Simulation summary

Formula; Symmetry; Case; Method; Remark; Result
Mo(110)/a-SiO2/Mo(110) (+1.8 O/nm²); -; "O atom (bonded to 1 Si at 1.66 Å and 3 Mo at 2.20 to 2.33 Å; 3.7 Å from the defect's centre; 1.7 Å into the amorphous SiO2 from the electrode's outer plane) at interstitial C (0.3 Å outside the electrode's outer plane) in a stack"; PBEsol ΔSCF on r²SCAN geometries; "atoms' shifts narrowly missed their lab check; one small model of the interface; the stack has a lower, rebuilt form; the oxide's binding energies are probably too high"; Fermi-level-referenced O 1s binding energy (calibrated with one measured line) 531.95 eV
W; Pm-3n; Si on W's site, the lowest of the inequivalent sites; optB86b-vdW on r²SCAN geometries; not checked against measurements; E_sol(Si) vs. bulk Si 0.19 eV
amorphous Si2N2O; -; reaction Si-N + H2S → Si-SH + H-N of one molecule with one Si-N bond, at one 1.75 Å bond picked as typical, with the attacked Si bonded to 1 O and 3 N, and the leaving N to 3 Si at angles of 87° and 134° to the bond, in the product; r²SCAN+rVV10; "a learned potential made the glass; the attacked bond doesn't fully break"; "Bader charge on the attacked Si atom 3.06 e; partial charge (Bader) on the leaving N -1.97 e; net atomic charge of the molecule's S from Bader analysis -0.61 e; net atomic charge of the transferred H from Bader analysis 0.46 e"
a Si dangling bond (backed by two Si and one Ge) near the interface of HfO2/SiO2 on Si0.75Ge0.25(001) strained to Si; -; 0.4 Å into the Si0.75Ge0.25 from interface 1, the upper (001) face of Si0.75Ge0.25 against SiO2, total charge 0, reaction: Si-H + H′2 → Si-H′ + HH′; HISS; "one path at one site in one model; the same calculation in HSE06 missed its lab check"; "IS energy vs. isolated neutral passivated site + H2(g) -0.24 eV; ΔE of the final state (reference: passivated site alone at q = 0 and free H2) 0.12 eV"
hydroxylated (111) surface of bixbyite-type Y2O3, bearing 3.1 bridging OH groups per square nanometre; -; reaction O-H* + InMe3 → O-InMe2* + CH4 (first ligand exchange), surface supercell of 1.94 nm²; ωB97M-V//r²SCAN+rVV10; not checked against measurements; "precursor-state adsorption energy before reaction (negative = bound) -1.96 eV; reaction energy from separated reactants to separated products -1.62 eV; reaction energy excluding product desorption (separated reactants to adsorbed products) -1.83 eV; product desorption energy 0.21 eV"
CH2OH adsorbed on Rh(211) precovered with 9.4 CO per nm²; -; 1.07 nm² cell; r²SCAN+rVV10//rev-vdW-DF2; "the same calculation in rev-vdW-DF2 missed its lab check on clean surfaces; the slab's lower magnetic state isn't used"; "ΔE_f (vs. CH4(g), H2O(g), H2(g)) 1.32 eV; adsorption energy penalty vs. the clean surface (positive = weaker binding) 0.79 eV"
activated complex in the gas-phase protolytic reaction Ti(CH3)Cl3 + (CH3)2NNH2 → Ti(CH3N(CH3)NH)Cl3 + CH4; -; via the spin-singlet route; ωB97X-D3(BJ); -; "length of the forming H–C bond 1.49 angstrom; Mayer bond order between the bond-forming H and C atoms 0.38"
an O vacancy with added N near the interface of amorphous HfO2 on amorphous In2O3; -; 2.0 Å into the amorphous HfO2 from interface 1; HISS; "one site in one model; the passivant doesn't stay bonded at the defect; the defect moves or rebonds away from this site; includes a wider rearrangement of the stack; the same calculation in HSE06 missed its lab check"; +5/+4 trap level above the valence band edge of amorphous In2O3 1.43 eV
the reactant complex of the gas-phase ligand exchange Rh(CH2CHCH2)(CO)2 + In(CH3)3 → Rh(CH3)(CO)2 + In(CH2CHCH2)(CH3)2; -; singlet; ωB97M-V//ωB97X-D3(BJ); not checked against measurements; enthalpy at 298 K with respect to the infinitely separated reactants -50.9 kJ/mol
monoclinic HfO2; -; C_O-Mg_Hf, q = 0, S = 1, 3-coordinate O site, mean O–Hf distance 2.08 Å, near-C1 symmetry; r²SCAN on HSE06 geometries; the ground state is unsure; "total carbon spin population 1.23 electrons; total hafnium spin population 0.23 electrons; total magnesium spin population 0.02 electrons; total oxygen spin population 0.53 electrons"
shorted FeCAP made of (111)-oriented Pca21 HfO2 and Ru(0001) electrodes; -; 6 cation planes thick, hcp Ru strained to fit the film, abrupt single-domain model, polarization counted from cubic fluorite, with 1 O removed for each outermost cation at its top interface, polarized toward the top interface; r²SCAN+rVV10; not checked against measurements; out-of-plane electric field in the film (negative when opposite to the polarization) -2.6 MV/cm
HfO4Zr; Pc; Mg_Hf-H_i, spin state with total moment 1 μB for defect charge -2 and 0 μB for defect charge -3; r²SCAN; "one charge is never the lowest (negative U); the pair isn't bound at some charges; the host also self-traps holes; such energies were too low in their lab check"; E_em for hole capture at q = -3 (vertical, if radiative) 0.44 eV
Ni3Si; Pm-3m; v_Ni migration, matrix self-diffusion; r²SCAN; "not checked against measurements; an upper bound; activation energies built on it missed their lab check"; E_m (3D) 1.11 eV
cubic (zinc-blende) ZnS(110) with one H2S per top Zn, 1/3 dissociated as SH + H; -; etch step *Zn + *SH + HF(g) + HF(g) → *Zn-F + HF(g) + H2S(g) (HF turning SH into H2S, with a second HF as the proton's relay), cell area 1.22 nm²; HSE06-D3(BJ)//r²SCAN+rVV10; "not checked against measurements; the reference surface relaxed to a lower form"; "total co-adsorption energy of the two molecules in the initial state, negative for binding -0.92 eV; reaction energy ΔE = E(separated products) − E(separated reactants), best site found 0.33 eV"
amorphous Ga-Zn oxide (Ga:Zn = 1:5); -; "O atom (bonded to 4 Zn; 3.57 Å from the defect) at an O vacancy (charge 0; the missing O was bonded to 5 Zn; nearest metals Zn at 1.9 Å, Zn at 2.0 Å, Zn at 2.1 Å, Zn at 2.4 Å and Zn at 2.6 Å)"; LAK on r²SCAN geometries; "such values missed their lab check; a learned potential made the glass"; C_Q (e²qQ/h) of ¹⁷O 2.88 MHz
4H-SiC(0001) terminated by one H per top-layer Si atom, after adsorption of 4.1 HCl nm⁻²; -; cell area 0.98 nm²; r²SCAN+rVV10; "a rebuilt layer, which a real surface needn't reach; on the hexagonally stacked one of this polytype's two terraces"; N_broken (back bonds, per cell) 5
gaseous HgI2 in the saturated vapor over solid HgI2; -; layered structure, space group P42/nmc, 2 formula units per primitive cell; r²SCAN-D4//rev-vdW-DF2; "the same calculation in rev-vdW-DF2 missed its lab check on differences between like compounds; melting and decomposition are ignored; the volume may be wrong, to judge by measurements"; equilibrium mole fraction at the temperature corresponding to a vapor pressure of 1 mmHg 1
GaN(10-10) surface with one terminal Ga-F bond per top-layer Ga and one terminal N-H bond per top-layer N; -; etch step *GaF + *NH + HF(g) → *GaF-F + *NH-H (HF splitting its H-F bond over GaF and NH), in-plane cell area of 0.99 nm²; RPBE//r²SCAN+rVV10; not checked against measurements; "adsorption energy of the pre-reaction complex (negative if exothermic) -0.20 eV; E(product) − E(separated reactants) 1.40 eV"
a-In–Ga–Zn–O with cation ratio In:Ga:Zn = 5:1:6; -; O atom (bonded to 1 In and 3 Zn at 1.98 to 2.11 Å), melt-quench model no. 6, without defects; HSE06 on r²SCAN geometries; "such values missed their lab check; a learned potential made the glass"; C_Q (e²qQ/h) of ¹⁷O -3.36 MHz
RhSi; Pnma; free-standing 1.91 nm thick (001) film, 24 atomic layers, both faces Si-terminated and cut 0.93 Å above the next Rh layer, 300 K, current along [100]; PBEsol on rescaled r²SCAN geometries; not checked against measurements; "ballistic conductance normalised to width 2.84 G₀/nm; specific ballistic conductance G_b/A 0.116 ×10¹⁵ S/m²; ballistic conductance per unit area relative to bulk 0.968; σ/σ_bulk in the constant relaxation time approximation with τ = τ_bulk 0.886"
ZrSi2; Cmcm; Ar trapped at a vacancy of Zr, Ar next to 10 Si; r²SCAN; not checked against measurements; "E_b of interstitial Ar to the vacancy (no ZPE, E_b > 0 for attraction) 3.35 eV; vacancy trapping energy of interstitial argon with zero-point correction (positive when trapping is favorable) 3.35 eV"
a-GaZnO (Ga:Zn = 2:1); -; "O atom (bonded to 2 Ga and 1 Zn; 2.32 Å from the defect) at an O vacancy with one H 2.3 Å away (charge -1; as H on metal; the missing O was bonded to 2 Ga and 1 Zn; the metals nearest to the vacant site are Zn at 1.2 Å, Ga at 1.7 Å, Ga at 2.5 Å, Ga at 3.0 Å and Ga at 3.1 Å)"; r²SCAN; "such values missed their lab check; a learned potential made the glass; metals trap two of the electrons; the sign means little, as η is near 1"; "C_Q (e²qQ/h) of ¹⁷O 4.71 MHz; electric-field-gradient (EFG) asymmetry η 0.97"
antipolar Pbca-Hf0.75Zr0.25O2 with 6.25% of the host cations replaced by gallium and 1.56% of the oxygen sites left vacant to compensate; -; zero external stress, random alloy modelled by one Hf23Zr7Ga2O63 SQS; r²SCAN+rVV10; -; "effective coordination of O atoms 3.4; mean bond length around O 2.122 angstrom"
normal spinel MgAl2O4; -; bismuth at the aluminum position; HSE06; -; "Bi–O nearest-neighbour bond length for charge -2 2.30 angstrom; Bi off-site displacement, q = -2 0.01 angstrom; Bi–O nearest-neighbour bond length for charge -3 2.40 angstrom; Bi off-site displacement, q = -3 0.01 angstrom"